Ca2YInTe5 (P2_1) | PBE | mean distance from the Ca site to its 8 nearest neighbours 3.450 Å
CaBiO3 (P2_1/c) | r2SCAN | mean distance from the Ca site to its 8 nearest neighbours 2.622 Å